Computed values

compound & symmetry & system & theory & remark & result \\
\hline
h-BN & - & N-on-B antisite defect, total spin moment of 0 μB in the +2 charge state and 1 μB in the +1 charge state & DD-r2SCAN & such values missed their lab check & vertical emission energy if radiative (electron capture at charge +2) 5.54 eV; vertical photoionization energy (electron release from charge +1) 6.59 eV; vertical emission energy if radiative (hole capture at charge +1) 0.14 eV; vertical photoionization energy (hole release from charge +2) 1.19 eV \\
m-HfO$_{2}$ & - & Lu replacing Hf adjacent to In replacing Hf, total spin moment of 0 μB in the 0 charge state and 1 μB in the -1 charge state & r2SCAN meta-GGA & one charge is never the lowest (negative U); such values missed their lab check & relaxation energy (charge -1, from the geometry of charge 0) 3.96 eV \\
gallium on the silicon site near the interface of a-SiO$_{2}$ on a-InGaZnO$_{4}$ & - & 1.0 Å into the amorphous SiO2 from interface 2, at a site bonded to 4 O, Fermi level at the VBM of amorphous InGaZnO4, against α-Ga and Si & HISS & one site in one model; a hybrid's energy for a metal is a doubtful reference; not checked against measurements & formation energy (charge +1) 3.33 eV; formation energy (charge 0) 5.43 eV; formation energy (charge -1) 6.57 eV \\
Ta$_{2}$N & #162 & He bound to the Ta vacancy, He coordinated by 3 N, vacancy formation energy included, He referenced to He gas and removed Ta to elemental Ta & r2SCAN meta-GGA & not checked against measurements & solution energy (without zero-point energy) 3.50 eV; solution energy (with zero-point energy) 3.59 eV \\
additional Ta atom in F-doped silica glass (SiOF) with 7% F & - & q = +1 e, averaged over the simulation cells & r2SCAN meta-GGA & not checked against measurements; the glass is a bond-switching model; a saddle is unconfirmed; a lower path may be missing; an electronic state is unsure & barrier to migrate 10 Å from its lowest site 3.59 eV \\
rutile GeO$_{2}$ & #136 & H interstitial defect adjacent to an O monovacancy, charge +1, C2v symmetry, local vibrational mode: the highest of 3 & PBEsol at r2SCAN's lattice & the H fills the vacancy & harmonic wavenumber 1261 cm-1 \\
rutile (TiO$_{2}$) & - & Ir replacing Ti, charge +1, spin 1, about D2h symmetry, nucleus: O with 3 Ti at 1.94 to 1.98 Å, 3.56 Å from the atom with the most spin, mean of 4 alike & r2SCAN on HSE06 geometries & - & quadrupole coupling eQVzz/h of ¹⁷O 1.43 MHz; net spin on the atom (in its Voronoi cell) 0.008 electrons \\
β-phase Si$_{3}$N$_{4}$ (0001) surface with areal densities of 6.0 NH$_{2}$/nm² and 6.0 NH/nm² & - & band of the twist of NH2 bonded to two Si (mixed with the Mo-N stretch of N bonded to Mo and Si; one mode per cell) at the reacting site before the step N-MoCl4* + NH3 → N-MoCl3(NH2)* + HCl (earlier: MoCl5 binds at N-H and loses Cl as HCl; one surface proton had also moved), A$_{cell}$ = 1.5 nm² & r2SCAN+rVV10 & not checked against measurements & infrared intensity (per cell, field normal to the surface) 51 km/mol \\
amorphous indium-zinc oxide (1:2 In:Zn) & - & Zn atom (bonded to 5 O; 2.42 Å from the defect) at an O vacancy holding two H (charge +2; as one H on metal and a hydroxyl; the missing O was bonded to 2 In and 1 Zn; nearest metals Zn at 1.9 Å, In at 2.0 Å, In at 2.0 Å, In at 3.2 Å and Zn at 3.9 Å) & HSE06 on r2SCAN geometries & such values missed their lab check; a learned potential made the glass & quadrupole coupling C_Q of ⁶⁷Zn -15.4 MHz \\
Bi$_{3}$SbTe$_{6}$ & #166 & I replacing Te, chemically ordered alloy, 3a site, 6 Bi neighbors, mean bond length 3.26 Å, elemental reservoirs & r2SCAN+rVV10 with HSE06 band edges & not checked against measurements & formation energy with Fermi level in mid gap -0.09 eV; most stable charge with Fermi level in mid gap 1 e \\
Si–O bond-breaking step in the wet etching of SiO$_{2}$ (modeled by the Si(OSiH$_{3}$)(OH)F-OSiH$_{3}$ cluster) by aqueous HO$_{2}$⁻ with retention of the etchant's O–O bond & - & 1 M etchant, 3 more waters treated explicitly, associative channel & LC-ωPBE-D3(BJ)/SMD//B3LYP-D4 & this method missed its lab check & Gibbs energy of the reactant complex relative to the separated reactants (25 °C) -26.6 kJ/mol; Gibbs energy of the first transition state relative to the separated reactants (Si-O forms, 25 °C) 14.7 kJ/mol; Gibbs energy of the intermediate relative to the separated reactants (adduct, 25 °C) -19.1 kJ/mol; Gibbs energy of the second transition state relative to the separated reactants (Si-O breaks, 25 °C) 43.7 kJ/mol; Gibbs energy of the product complex relative to the separated reactants (25 °C) 8.5 kJ/mol \\
bond scission in adsorbed SiICH2CHCH2 yielding SiCH2CHCH2* + I* on the Ni/Si termination of NiSi(010) (Miller indices for b < a < c) & - & - & harmonic transition-state theory on RPBE//rev-vdW-DF2 & - & log10 of the forward rate constant in s⁻¹ (200 °C) 10.2; log10 of the forward rate constant in s⁻¹ (300 °C) 10.6; log10 of the forward rate constant in s⁻¹ (400 °C) 10.8; log10 of the backward rate constant in s⁻¹ (300 °C, per site at unit coverages) 10.4 \\
Ge dangling bond (backed by three Si) with added OH near the interface of SiO2 on relaxed Si0.75Ge0.25(001) & - & Si$_{0.75}$Ge$_{0.25}$ side of interface 2, d = 0.6 Å & HSE06 hybrid DFT & one site in one model; the site was built around H, so may be tight; a lower structure may be missing; the passivant doesn't stay bonded at the defect; the defect moves or rebonds away from this site; its rebonding leaves an atom further out short of a bond; its depth differs with its charge; not checked against measurements & binding energy (positive if bound) relative to a free OH radical (charge -1 before and after) 2.16 eV \\
fluorinated wurtzite ZnO(10$\bar{1}$0) with 11.9 F/nm² & - & ligand transfer F* + BI3 → I* + BFI2, which hands I to a top Zn atom (originally bonded to 4 F and 1 O), A = 1.34 nm² per surface cell & HSE06-D3(BJ)//r2SCAN+rVV10 & not checked against measurements; the product has a lower form; the surface is metastable, as it has a lower form & reaction energy (from the separated reactants to the separated products) -0.79 eV; desorption energy of the gaseous product 0.83 eV \\
surface-hydroxylated α-Al$_{2}$O$_{3}$(0001) with bridge-bonded OH at an areal density of 15.3 nm⁻² & - & band of the Mo-O stretch of OH bonded to Mo (one mode per cell) at the reacting site after the step O-MoCl4* + H2O → O-MoCl3(OH)* + HCl (earlier: MoCl5 binds at O-H and loses Cl as HCl), A$_{cell}$ = 1.4 nm² & r2SCAN+rVV10 & the product may have lower forms & mean length of the stretching bonds 1.924 Å; Cartesian force constant between the bond's two atoms (along the bond) 17.4 eV/Å² \\
Ge & - & substitutional Nb, energetically preferred configuration in each charge state & HSE06 hybrid DFT & - & transition level above valence band (0/-1) 0.14 eV; pressure coefficient of the transition level's height above the valence band (0/-1) 7 meV/GPa; pressure coefficient of the transition level's depth below the conduction band (0/-1) 44 meV/GPa \\
BAs & F-43m & Fe on B's site at the B core of the 90° Shockley partial, Burgers vector 1/6⟨112⟩, line along ⟨110⟩, glide plane (111), core structure: glide set, with the double-period reconstruction, one defect per 13.5 Å of line & dielectric-dependent r2SCAN hybrid on r2SCAN geometries & the same calculation in r2SCAN missed its lab check in Si & binding energy to the dislocation (positive if they attract, Fermi level at mid-gap, charge 0 at the core and -1 in the bulk) 1.28 eV \\
single Ag atom adsorbed on Au(111) at a biaxial strain of −3% & - & - & r2SCAN+rVV10 & - & distance to the nearest Au atom (at its lowest site) 2.72 Å; height above the clean surface's outermost atom (at its lowest site) 2.13 Å; Bader charge (at its lowest site) 0.29 e; magnitude of its Hirshfeld spin moment (at its lowest site) 0.00 μB; energy in the hcp hollow less that in the fcc hollow 0.001 eV \\
amorphous 1:2:1 indium-gallium-zinc oxide & - & O atom (bonded to 2 In and 1 Ga; 2.33 Å from the defect) at interstitial H (charge -1; as a hydroxyl; nearest metals Ga at 2.4 Å, Ga at 2.4 Å, In at 2.8 Å, Ga at 2.9 Å and Ga at 3.0 Å) & r2SCAN meta-GGA & such values missed their lab check; a learned potential made the glass; it may ionize in a larger cell; metals trap two of the electrons, and in HSE06 such forms are almost never as stable as charge +1; includes a lasting rearrangement of the glass; the sign means little, as η is near 1 & quadrupole coupling C_Q of ¹⁷O 4.83 MHz; field-gradient asymmetry η 0.96 \\
clean Ta(110) & - & N atom (bonded to 2 C, and to 2 Ta of the surface) of intact adsorbed pyridine, surface concentration Γ = 0.81 nm⁻² & PBEsol ΔSCF on r2SCAN+rVV10 geometries & its lab check passed, but had no case like this & core-level N 1s binding energy (from the Fermi level, calibrated to one measured line) 398.82 eV \\
amorphous indium-gallium oxide (2:1 In:Ga) & - & O atom (neighbours Ga at 1.91 Å (which has 4 O), Ga at 1.97 Å (5 O), In at 2.23 Å (5 O), In at 2.26 Å (5 O); 2.9 Å from the defect) at an O vacancy (charge +2; the missing O was bonded to 2 In and 1 Ga; nearest metals Ga at 1.8 Å, In at 2.5 Å, In at 2.6 Å, In at 2.9 Å and In at 3.4 Å), broadening of 1 eV, energy axis shifted so the ZnO peak matches experiment & r2SCAN with a full core hole & such values missed their lab check; a learned potential made the glass; includes a lasting rearrangement of the glass & onset of the O K-edge absorption (where the cross-section reaches 0.25 Mb) 532.24 eV; centroid of the O K-edge absorption (over 528 to 548 eV) 538.88 eV; peak energy of the O K-edge absorption (1st of 4 peaks) 534.6 eV; peak energy of the O K-edge absorption (2nd of 4 peaks) 538.8 eV; peak energy of the O K-edge absorption (3rd of 4 peaks) 541.1 eV; peak energy of the O K-edge absorption (4th of 4 peaks) 543.8 eV \\
INT1 for F⁻-mediated Ta–O bond cleavage in TaO(OH)$_{2}$–OTaO(OH)$_{2}$ (Ta$_{2}$O$_{5}$ cluster model) in water & - & 6 further explicit waters, etchant at 1 mol/L, a path on which the metal first binds the new group; at this point: with the bond whole and a new group other than water on the metal & ωB97M-V/SMD//B3LYP-D4 & - & Ta-O Wiberg bond order (bond to the leaving group) 0.73; intrinsic atomic orbital charge on the central Ta 2.01 e; intrinsic atomic orbital charge on the leaving O -0.81 e; Ta-F Wiberg bond order (new bond) 0.57 \\
Pd(111) with adsorbed W(CO)$_{6}$ and no other surface species or termination layer & - & adsorbed without dissociation, 0.95/nm² & vdW-DF2 & at best metastable, as a reacted form is lower in r2SCAN+rVV10 & shortest bond from adsorbate C to surface Pd 2.04 Å \\
clean Ru(0001) & - & gain peak (mostly the umbrella of CH3 bonded to In) in the infrared difference spectrum (after less before, reacting groups only, field normal to the surface, 20 cm-1 line width) of the step InMe3 → InMe2* + Me*, A$_{cell}$ = 1.0 nm² & r2SCAN+rVV10 & not checked against measurements; the product may have lower forms & infrared intensity gained (per cell, as that of one line of the same height) 14 km/mol \\
amorphous In2O3 & - & In atom (with a share of the trapped electrons; neighbours O at 2.15, 2.17 and 2.31 Å; nearest metal In at 2.99 Å; 1.66 Å from the defect) at an O vacancy with one H 2.5 Å away (charge -1; as H on metal; the missing O was bonded to 3 In; the metals nearest to the vacant site are In at 1.7 Å, In at 2.0 Å, In at 2.5 Å, In at 3.3 Å and In at 4.0 Å) & LAK ΔSCF on r2SCAN geometries & not checked against measurements; a learned potential made the glass; it may ionize in a larger cell; metals trap two of the electrons, and in HSE06 such forms are almost never as stable as charge +1; without the cell's charged background, about 0.2 eV higher per unit of positive charge & core-level In 3d binding-energy shift (relative to its element's mean in the defect-free film) -0.33 eV \\
amorphous indium-zinc oxide (1:3 In:Zn) & - & In atom (bonded to 5 O; 3.58 Å from the defect) at interstitial H (charge +1; as a hydroxyl; nearest metals Zn at 2.3 Å, Zn at 2.4 Å, In at 2.7 Å, Zn at 2.9 Å and Zn at 3.2 Å) & r2SCAN meta-GGA & such values missed their lab check, which had only other elements; a learned potential made the glass; includes a lasting rearrangement of the glass & quadrupole coupling C_Q of ¹¹⁵In 62 MHz; field-gradient asymmetry η 0.87 \\
interstitial In in amorphous La$_{2}$Si$_{2}$O$_{7}$ & - & q = 0, ensemble mean over amorphous models, lowest-energy site in each & PBEsol on r2SCAN geometries & not checked against measurements; a learned potential made the glass & solution energy (against bulk In) 2.07 eV; solution energy (against a free In atom) -0.65 eV \\
C$_{6}$H$_{5}$N$_{3}$ binding to [Ru(C$_{6}$H$_{5}$N$_{3}$)(H$_{2}$O)$_{5}$]³⁺ in water (giving [Ru(C$_{6}$H$_{5}$N$_{3}$)$_{2}$(H$_{2}$O)$_{4}$]³⁺ + H$_{2}$O) & - & ligand, in any protonation state: benzotriazole & ωB97M-V/SMD//B3LYP-D4 with 12 explicit outer waters & this method missed its lab check; the method's mean absolute error on like measurements is 2.5 log units; a structure keeps a stray imaginary mode & log10 of the binding constant at 25 °C 6.9; standard Gibbs energy of reaction at 25 °C -39.2 kJ/mol \\
amorphous gallium-zinc oxide (2:1 Ga:Zn) & - & Zn atom (bonded to 5 O; to 6 O without the defect; 3.60 Å from the defect) at an O vacancy holding one H (charge +1; as H on metal; the missing O was bonded to 3 Ga; nearest metals Ga at 1.7 Å, Ga at 2.1 Å, Ga at 3.0 Å, Ga at 3.0 Å and Zn at 3.1 Å) & HSE06 on r2SCAN geometries & such values missed their lab check; a learned potential made the glass & quadrupole coupling C_Q of ⁶⁷Zn 18.6 MHz \\
second transition state in the aqueous cleavage of the Si-O bond of Si(OH)2-O in the ring Si(OH)2O(SiH2O)2 (a cluster model of strained SiO2) by H3PO4 with H3O⁺ & - & 3 further explicit waters, etchant at 1 mol/L, its parts already together, associative path; at this point: 2 H transfers & B3LYP-D4/C-PCM & - & Si-O distance (bond to the leaving group) 1.680 Å; magnitude of the imaginary frequency 433 cm-1 \\
amorphous 4:1:1 indium-gallium-zinc oxide & - & O atom (bonded to 3 In and 1 Zn; 3.15 Å from the defect) at interstitial H (charge -1; as a hydroxyl; nearest metals Zn at 2.3 Å, In at 2.6 Å, In at 2.6 Å, Zn at 2.9 Å and In at 3.0 Å) & r2SCAN meta-GGA & not checked against measurements; a learned potential made the glass; it may ionize in a larger cell; metals trap two of the electrons, and in HSE06 such forms are almost never as stable as charge +1; without the cell's charged background, about 0.2 eV higher per unit of positive charge; with the core hole its sign may differ & initial-state O 1s binding-energy shift (relative to its element's mean in the defect-free film) 0.56 eV; initial-state O 1s binding-energy shift (relative to the same atom without the defect) -0.01 eV \\
MoH2(EtCp)2 adsorbed on Mo(110) precovered with 1.7 (EtCp) per nm² & - & lateral cell area: 1.75 nm² & RPBE//rev-vdW-DF2 & the same calculation in rev-vdW-DF2 missed its lab check on clean surfaces; an adsorbate's ring lies on the surface, and has nearly left its metal & adsorption energy (negative if bound) -0.44 eV \\